DFT results

* KCuS [Pnma]: r2SCAN+rVV10 maximum acousto-optical figure of merit n⁶p²/(ρv³) for longitudinal sound waves 241.3 10⁻¹⁵ s³/kg, maximum Brillouin figure of merit n⁷p²/(ρv) 1906.4 10⁻⁹ m² s/kg